Computed values

When yttrium and phosphorus co-doped HfO₂, monoclinic P21/c polymorph, 6.25% and 6.25% of cation sites respectively (no applied stress, one SQS realization with cell contents Hf₂₈Y₂P₂O₆₄) is calculated with DFT-PBEsol (remark: not checked against measurements), the ΔE relative to the polar Pca2_1 phase is -59.9 meV per formula unit.